Calculated properties

[PBEsol at r2SCAN's lattice] silicon, (B_Si–Niᵢ) defect complex, trigonal C_3v center, charge q = -1 (remark: further local modes may be missing): bond length B-Ni (at the defect, 64-site cell, one k-point) = 2.024 Å